* Cr3 Mo3 Si2 (R-3), external pressure of 5 GPa: OFR2 volume 12.6 Å³ per atom
* Ca2 Cu2 In3 (C2/m): r2SCAN meta-GGA mean distance from the In site to its first shell of neighbours 3.103 Å